{"formula": "rutile-type palladium(II) fluoride", "case": "transition: Néel", "xc": "r²SCAN fit to orders, mean field", "mean-field T_N from exchange constants fitted to magnetic orderings [K]": 419}